Simulation summary

With r²SCAN, we obtain for Tb3OsO7 [Cmcm] a V/N of 13 Å³/atom.
Calculations on Sr2Ga2O5 [Pbca] (at 600 kelvin) with r²SCAN yield a lattice thermal conductivity κL of an individual 100 nm crystallite along the a axis of 1.2 W/(m·K), an intragrain lattice thermal conductivity along b for a grain size of 100 nm of 1.1 W/(m·K) and a phonon thermal conductivity in the c direction inside one 100 nm grain of 1.5 W/(m·K).
With r²SCAN, we obtain for LaNi2In [Pmma] a root-mean-square displacement of indium atoms along a at 298 K of 0.099 Å, an rms displacement of In along the b axis at 298 K of 0.092 Å and an rms displacement of In along c at 298 K of 0.101 Å.
With r²SCAN, we obtain for ZrNi4P2 [P42/mnm] an enthalpy of formation of -0.8 eV per atom.
Calculations on ZnInPS [R3m] with r²SCAN yield a highest polar longitudinal optical phonon frequency of 366 1/cm.
Calculations on electrons in ullmannite-type IrSbSe [P213] with HSE06 with spin–orbit coupling yield an absolute Seebeck coefficient S(T = 600 K) at doping level N = 1e+18 cm⁻³ of -758 μV K⁻¹, an absolute Seebeck coefficient S(T = 600 K) at doping level N = 1e+19 cm⁻³ of -560 μV K⁻¹, an absolute Seebeck coefficient S(T = 600 K) at doping level N = 1e+20 cm⁻³ of -363 μV K⁻¹ and an absolute Seebeck coefficient S(T = 600 K) at doping level N = 1e+21 cm⁻³ of -178 μV K⁻¹.
Calculations on hexagonal LiIO3 with r²SCAN yield a distance between the nearest iodine and oxygen atoms of 1.81 Å and a distance between the nearest lithium and oxygen atoms of 2.07 Å.
With r²SCAN, we obtain for epsilon-HfH2 [I4/mmm] an ωp (E ∥ a) of 4.1 eV and a c-axis plasma frequency of 4.1 eV.
Calculations on holes in HgZn2Se3 [Cc] with HSE06 with spin–orbit coupling yield an absolute Seebeck coefficient S(T = 900 K) at doping level N = 1e+18 cm⁻³ of 660 μV K⁻¹, an absolute Seebeck coefficient S(T = 900 K) at doping level N = 1e+19 cm⁻³ of 463 μV K⁻¹, an absolute Seebeck coefficient S(T = 900 K) at doping level N = 1e+20 cm⁻³ of 272 μV K⁻¹ and an absolute Seebeck coefficient S(T = 900 K) at doping level N = 1e+21 cm⁻³ of 116 μV K⁻¹.
With r²SCAN, we obtain for NaInS2 [R-3m] (at 300 K) a lattice thermal conductivity (kL) of 2.9 W/(m·K), a kL (no isotope scattering) of 2.9 W/(m·K), a κL at 100 nm grain size of 2.2 W/(m·K), a lattice thermal diffusivity αL of 1.6 mm²/s, a heat capacity at constant volume (Cv) of 1.84 MJ/(m³ K) and a heat-capacity-weighted anharmonic phonon linewidth as a percentage of frequency of 3.7.
Calculations on negative charge carriers (e⁻) in BaBiBS4 [C2/m] with HSE06 with spin–orbit coupling yield an absolute Seebeck coefficient S(T = 600 K) at doping level N = 1e+18 cm⁻³ of -702 μV K⁻¹, an absolute Seebeck coefficient S(T = 600 K) at doping level N = 1e+19 cm⁻³ of -503 μV K⁻¹, an absolute Seebeck coefficient S(T = 600 K) at doping level N = 1e+20 cm⁻³ of -305 μV K⁻¹ and an absolute Seebeck coefficient S(T = 600 K) at doping level N = 1e+21 cm⁻³ of -116 μV K⁻¹.
Calculations on Ag3Bi3MnSe8 [R-3m] with r2SCAN+rVV10 yield a maximum phonon wavenumber of 212 1/cm, a ⟨ωph⟩ of 102 1/cm, a TD derived from the average phonon frequency of 197 K, a max. phononic bandgap width of 22 1/cm, a vibrational zero-point energy of 19.1 meV atom⁻¹ and a specific heat capacity at constant volume cV (T = 298 K) of 0.223 J g⁻¹ K⁻¹.
Calculations on beta-K2SO4-type Cs2SeO4 with r²SCAN yield a highest polar longitudinal optical phonon frequency of 892 1/cm.
With HSE06 with spin–orbit coupling, we obtain for Zn5TeSe4 [R3m] an intrinsic electrical conductivity in the a direction divided by the relaxation time at 600 K of 3.7e-05 ×10¹⁸ per Ω m s, an intrinsic electrical conductivity in the a direction divided by the relaxation time at 900 K of 0.0027 ×10¹⁸ per Ω m s, an undoped conductivity σ along lattice vector c divided by scattering time τ at 600 K of 2.4e-05 ×10¹⁸ per Ω m s and an undoped conductivity σ along lattice vector c divided by scattering time τ at 900 K of 0.0017 ×10¹⁸ per Ω m s.
Calculations on CsEuSiS4 [P212121] (at 300 kelvin) with r2SCAN+rVV10 yield a phonon thermal conductivity along the a axis of 0.89 W/(m·K), a b-direction phonon thermal conductivity kph of 1.3 W/(m·K) and a κ_lat (c axis) of 0.54 W/(m·K).
Calculations on CuMg(SeO3)2 [C2/m] (at 600 kelvin) with r²SCAN yield a phonon frequency below which 50% of the heat is carried for a grain size of 100 nm of 75 1/cm and a phonon frequency below which 90% of the heat is carried for a grain size of 100 nm of 267 1/cm.